Simulation summary

formula, symmetry, case, functional, result
TiSi2O6, C222, -, GGA-PBE, lattice constant a 5.179 Å; lattice constant b 9.487 Å; lattice constant c 5.855 Å; density 2.309 g/cm³; mean distance to the nearest neighbour 1.650 Å; mean distance from Si to its 4 nearest neighbours 1.630 Å
chalcopyrite silver gallium telluride, -, "Hg_Ga center, 12.5% Hg substitution", r²SCAN, lattice constant a 6.328 Å; lattice constant c 12.36 Å; mean distance from the doped site to its 4 nearest neighbours 2.812 Å; change in volume per atom 0.958 %
Hf2 S1 Se1 Te2, P3m1, "P_S center, 1-in-4 replacement", PBE+D3(BJ), lattice constant a 3.756 Å; lattice constant c 12.80 Å; mean distance from the doped site to its 3 nearest neighbours 2.553 Å; change in volume per atom 0.612 %
zinc germanium nitride (ZnGeN2), R3m, -, GGA-PBE, lattice constant a 3.223 Å; lattice constant c 15.97 Å
K2NaCl3, I4/mmm, -, GGA-PBE, lattice constant a 4.397 Å; lattice constant c 18.38 Å; density 1.940 g/cm³; mean distance to the nearest neighbour 2.976 Å; mean distance from Na to its 6 nearest neighbours 3.042 Å
Cr1 Fe1 N2, P3m1, "S_N center (next to 1 Cr and 3 Fe), 25% S substitution", GGA-PBE, lattice constant a 3.211 Å; lattice constant c 4.930 Å; mean distance from the doped site to its 4 nearest neighbours 2.216 Å; change in volume per atom 9.427 %
Pb3 S1 Se1 Te1, I4mm, -, GGA-PBEsol, lattice constant a 4.363 Å; lattice constant c 18.54 Å; density 8.094 g/cm³; mean distance to the nearest neighbour 2.944 Å; shortest distance between two atoms 2.862 Å
MgZnBr4, C2/m, -, PBE+D3(BJ), lattice constant a 12.71 Å; lattice constant b 3.777 Å; lattice constant c 6.545 Å; density 4.392 g/cm³; mean distance to the nearest neighbour 2.639 Å; β of the conventional cell 99.81 °
lanthana (La2O3), C2/m, -4.5% biaxial strain in the (11-20) plane, GGA-PBEsol, lattice constant a 6.459 Å; lattice constant b 4.100 Å; lattice constant c 5.764 Å
NiAs-type nickel(II) telluride, P63/mmc, "Cu_Ni center, 1-in-16 doping, with +0.5% equibiaxial strain parallel to (0001)", GGA-PBEsol, lattice constant a 3.993 Å; lattice constant c 5.180 Å; mean distance from the doped site to its 8 nearest neighbours 2.665 Å; change in volume per atom 0.363 %
B1 In1 N1 Sb1, R3m, "C_N center, 1-in-7 replacement", GGA-PBEsol, lattice constant a 3.608 Å; lattice constant c 18.19 Å; mean distance from the doped site to its nearest neighbour 1.564 Å; change in volume per atom 0.068 %
S1 Te1 W1, P-6m2, "Sb_Te center, 1-in-8 replacement", PBE+D3(BJ), lattice constant a 3.280 Å; lattice constant c 13.06 Å; mean distance from the doped site to its 3 nearest neighbours 2.771 Å; change in volume per atom -0.834 %
Al1 Ga2 P3, P3m1, -, GGA-PBEsol, lattice constant a 3.853 Å; lattice constant c 9.435 Å
Bi4 Gd1 La3 Pt4, P-43m, "Ga_Pt center, 1-in-8 replacement", GGA-PBE, lattice constant a 6.970 Å; mean distance from the doped site to its 8 nearest neighbours 3.107 Å; change in volume per atom 1.799 %
S1 Se1 Sn2, Pmn21, -, GGA-PBE, lattice constant a 4.105 Å; lattice constant b 11.63 Å; lattice constant c 4.520 Å; density 5.361 g/cm³; mean distance to the nearest neighbour 2.713 Å; shortest distance between two atoms 2.639 Å
S3 Se1 Sn2, P2/m, "Cl_Se center, 1-in-4 replacement", PBE+D3(BJ), lattice constant a 6.440 Å; lattice constant b 3.701 Å; mean distance from the doped site to its 3 nearest neighbours 2.759 Å; change in volume per atom 0.436 %